CsCO$_{3}$ (space group R$\bar{3}$c, #167) | PBEsol | wavenumber of the lowest-lying optical phonon at the Brillouin zone centre (negative if imaginary) 17.82 1/cm
RhRuTe$_{4}$ (space group P2$_{1}$/c, #14), (001) slab, film thickness 12.8 Å | vdW-DF3-opt1 (remark: doubtful: it includes the strain energy of another functional's geometry) | surface energy 0.9 J/m2
B2 AlNi (space group Pm$\bar{3}$m, #221), ruthenium dopant on a nickel site, 1/16 substitution | HSE06 (remark: doubtful: it includes the strain energy of another functional's geometry) | substitution energy -0.4 eV
Bi$_{2}$Zn$_{2}$Ba (space group I4/mmm, #139), (100) slab, film thickness 7.5 Å | HSE06 | workfunction 3.5 eV
In$_{2}$RuY$_{6}$ (space group P31m, #157), gadolinium dopant on an yttrium site (14-fold site), 1/18 substitution | PET-OMat-S (machine-learned potential) | substitution energy 0.0 eV
AlFe$_{8}$Ti$_{3}$ (space group P3m1, #156), magnesium dopant on a titanium site (next to 1 Al, 12 Fe and 3 Ti), 1/9 substitution | optPBE-vdW (remark: doubtful: it includes the strain energy of another functional's geometry) | substitution energy 1.1 eV
Cu$_{4}$Ag$_{5}$ (space group Fmm2, #42) | EAM (force field) | polycrystalline shear modulus in the Voigt-Reuss-Hill approximation 43.16 GPa | Young's modulus (Voigt–Reuss–Hill average) 116.9 GPa | Poisson's ratio ν$_{H}$ in the Hill approximation 0.354 | longitudinal wave speed c$_{L}$ in a polycrystal 4.399 km s⁻¹ | polycrystalline shear wave velocity 2.089 km s⁻¹ | Debye characteristic temperature from elastic data 285.0 K
AlTa$_{2}$Ti$_{2}$C$_{3}$ (space group P3m1, #156), oxygen dopant on a carbon site (site 4 of 6), 16.7% O-doped | WC | density of states within about 0.4 eV of the Fermi energy 0.354 states/eV per atom